Simulation summary

3C-SiC [F-43m], O-for-C substitution, +2 charge state, 1 × 10²⁰ defects per cm³, excluding phonon scattering by free carriers by PBEsol (partly with r²SCAN force constants) + T-matrix and Boltzmann transport (remark: the same calculation in r2SCAN missed its lab check on dopants that give free carriers; the defect's scattering is probably a little low; may not be converged in the phonon mesh) → relative lowering of the 300 K lattice thermal conductivity 42 %, increase in thermal resistivity at room temperature 1.5 m K/kW